DFT results

Q: What does r2SCAN+rVV10 give for the reaction BH3(g) → BH2* + H* (dissociative adsorption) at the two atoms of one dimer (bare Si and bare Si) on biaxially strained (+3.0%) clean Si(001)-(2×1) (slab model with a 2.51 nm² lateral cell) (remark: not checked against measurements)?
A: The binding energy before reaction (negative if bound) is -2.27 eV and the product energy referenced to the separated reactants is -2.22 eV.

Task: estimate the r2SCAN+rVV10 result for the etch step (*O)2SiF2 + ClF3(g) → (*O)SiF3 + *OClF2 (ClF3 breaking the Si-O back bond; once the site has reacted with 1 HF) on α-cristobalite SiO2(101) slab terminated with F at an areal density of 4.9 nm⁻² (simulation box with 1.63 nm² in-plane area) (remark: not checked against measurements).
Answer: binding energy of the reactant to the surface (negative if bound) -0.35 eV